We ran HSE06 on C7H7NO (P21/c) and found that its computed least direct gap is 3.89 eV and its computed band gap with spin-orbit coupling is 3.86 eV. We ran HSE06 on C13H14O3S (P-1, #2) and found that its computed least direct gap is 4.26 eV and its computed band gap with spin-orbit coupling is 4.24 eV. We ran r2SCAN on Al2H9Rb3 (P6_3/mmc, #194) and found that its computed least direct gap is 3.87 eV. We ran HSE06 on C26H20N2O2S4 (P-1, #2) and found that its computed least direct gap is 1.54 eV and its computed band gap with spin-orbit coupling is 1.51 eV. We ran HSE06 on MnS2 (Pmn2_1, #31) and found that its computed least direct gap is 1.13 eV. We ran HSE06 on Be2Cs2O5Rb4 (C2/m, #12) and found that its computed least direct gap is 3.79 eV and its computed band gap with spin-orbit coupling is 3.79 eV. We ran r2SCAN+U on K2TlPu3O12 (R-3m) and found that its computed least direct gap is 1.36 eV and its computed band gap with spin-orbit coupling is 0.90 eV. When C6H14N8O4 (P2_1/c, #14) is calculated with HSE06, the computed least direct gap is 4.27 eV and the computed band gap with spin-orbit coupling is 4.25 eV.